r2SCAN gives Ba2Au6AlGe (Immm, no. 71) a formation energy of -0.6 eV/atom.